Formula, Space group, Functional, Volume per atom [Å³/atom]
Ti6AsSe8, "R-3, rhombohedral", r²SCAN, 21.9